Computed values

Crystal  Space group  Case  Method  Average DOS within approximately ±0.4 eV of the Fermi level [states/eV per atom]
AgCu3As4S4  Pm  neutral S vacancy (site 2 of 4), 24-atom cell  BLYP  0.063
TiVGe2Si2  F222, No. 22  -  DFT-r2SCAN  0.357